[r2SCAN meta-GGA] amorphous In-Ga oxide (In:Ga = 1:1), O atom (bonded to 3 Ga; 2.68 Å from the defect) at an O vacancy (charge 0; the missing O was bonded to 1 In and 2 Ga; nearest metals Ga at 1.4 Å, In at 1.9 Å, Ga at 2.2 Å, In at 3.6 Å and Ga at 3.7 Å) (remark: such values missed their lab check; a learned potential made the glass; the sign means little, as η is near 1): C_Q (e²qQ/h) of ¹⁷O = -5.09 MHz, η_Q = 0.95
[r²SCAN ΔSCF on r²SCAN+rVV10 geometries] bare TiN(100) surface, C atom (in CH3Cl2Si; bonded to 3 H and Si) of reacted SiMeCl3 (split into CH3Cl2Si (on Ti) and Cl (on Ti)), at a coverage of 0.86/nm² (remark: not checked against measurements; other products may be lower; the hole is probably overscreened in this small cell; a charge-transfer final state, so the main line may lie higher): core-level C 1s binding-energy shift (relative to C bonded to 3 H and Si in gaseous SiMeCl3, after adding the adsorbate-free surface's work function) = -3.57 eV, final-state (screening) part of the C 1s shift (relative to C bonded to 3 H and Si in gaseous SiMeCl3, after adding the adsorbate-free surface's work function) = -1.76 eV
[r²SCAN+rVV10] β-Si3N4(0001) with 6.0 NH2 and 6.0 NH per nm², etch step (*N)SiF3 + SF4(g) → *N(SF3) + SiF4(g) (SF4 breaking the last Si-N back bond; once the site has reacted with 2 HF; the site also has a dative bond), 1.50 nm² cell (remark: other bonds change too; the reference surface relaxed to a lower form): highest occupied energy level of the slab relative to vacuum after the reaction step and removal of any gaseous product = -5.00 eV, E_LUMO of the reacted slab (E_vac = 0, any gas product removed) = -2.64 eV, change in outward dipole moment per cell after the reaction step and removal of any gaseous product, relative to the surface before the step = -0.01 e Å
[r2SCAN meta-GGA] O_i in amorphous InGaZnO4 generated with a cooling rate of 3 K/ps, at a site where it rests at charge 0 as a peroxide ion, with O bonded to In at 2.19 Å, In at 2.22 Å, Zn at 2.26 Å, and O bonded to Ga at 2.10 Å, Zn at 2.11 Å (remark: a learned potential made the glass; not checked against measurements, and a related check on crystals missed; a single hole may be bound too weakly; one site in one model): U_eff = -0.02 eV